Computed values

LuMn2Sn2 (space group I4/mmm)
functional: LDA
remark: not the ground state
mean density of states in a window of roughly ±0.2 eV centred on E_F: 0.640 states/eV per atom
electron spin polarization in an energy window around E_F: -21.23 %
highest spin moment of any atom: 2.264 μ_B
MCA energy (positive for easy-axis anisotropy): 0.387 meV atom⁻¹
uniaxial magnetocrystalline anisotropy constant K_u (positive for easy axis): 3.214 MJ/m³
orbital contribution to the magnetic moment of the most magnetic element: 0.028 μ_B

Sn2Cu3Pd4 (space group C2/m)
functional: r²SCAN
mean density of states in a window of roughly ±0.2 eV centred on E_F: 0.264 states/eV per atom

Ti4CrMoPt2 (space group P4/mmm), on the lattice of Ti4CrMoCo2
functional: LAK
remark: doubtful: the cells may be in different spin or electronic states, so their differences needn't come from the stated change
mean density of states in a window of roughly ±0.2 eV centred on E_F: 0.590 states/eV per atom

D03-ordered triiron aluminide
functional: HSE06
mean density of states in a window of roughly ±0.2 eV centred on E_F: 0.602 states/eV per atom
electron spin polarization in an energy window around E_F: -62.26 %
highest spin moment of any atom: 2.974 μ_B
expt.: ordered moment 2.14 μB (D03, for Fe, the other Fe site, not Fe1)

Mg3Cu3P4 (space group P-43m), on the lattice of Mg3Cu3As4
functional: LDA
mean density of states in a window of roughly ±0.2 eV centred on E_F: 0.515 states/eV per atom

NbWVS6 (space group Cm)
functional: rev-vdW-DF2
mean density of states in a window of roughly ±0.2 eV centred on E_F: 0.448 states/eV per atom

CoSi (space group C2/m)
functional: HSE12
mean density of states in a window of roughly ±0.2 eV centred on E_F: 0.250 states/eV per atom

2H-niobium diselenide (space group P63/mmc), +1% uniaxial strain along [11-20]
functional: r2SCAN+D3(BJ)
mean density of states in a window of roughly ±0.2 eV centred on E_F: 0.935 states/eV per atom
strain energy E_s: 0.840 meV atom⁻¹
tension-positive uniaxial stress: 1.235 GPa

Al3Ni3Ru2Si2 (space group Amm2), +1% biaxial strain in the (001) plane
functional: r²SCAN
mean density of states in a window of roughly ±0.2 eV centred on E_F: 0.296 states/eV per atom
strain energy E_s: 2.940 meV atom⁻¹
avg. in-plane stress (+ = tension): 3.909 GPa

ReTa4 (space group I4/m)
functional: optB86b-vdW
mean density of states in a window of roughly ±0.2 eV centred on E_F: 0.810 states/eV per atom

HgLiKAs (space group R3m)
functional: PBEsol
mean density of states in a window of roughly ±0.2 eV centred on E_F: 0.640 states/eV per atom
Fermi velocity averaged over the Fermi surface: 2.943 10⁵ m/s

SnAg2SbSe4 (space group P2/m), -3.6% biaxial strain in the (001) plane, other dimensions held
functional: r²SCAN
mean density of states in a window of roughly ±0.2 eV centred on E_F: 0.186 states/eV per atom
strain energy E_s: 30.18 meV atom⁻¹
avg. in-plane stress (+ = tension): -6.216 GPa